DFT results

1. boron nitride (F4̄3m), substitutional chlorine impurity at the nitrogen site: HSE (remark: a charge may not be stable) lowest thermodynamically stable charge state -2 e
2. dried non-crystalline SiO₂ with strained, surface-exposed Si and free OH at an areal density of 1.4 nm⁻², O atom (bonded to Mo) of intact adsorbed MoOCl4, coverage = 0.69/nm2: r2SCAN ΔSCF on r2SCAN+rVV10 geometries (remark: not checked against measurements; one small patch, and a learned potential made the glass; the surface is metastable, as it has a lower form; at best metastable, as a reacted form is lower) initial-state term of ΔEB(O 1s) relative to O attached to Mo in MoOCl₄ gas 0.39 eV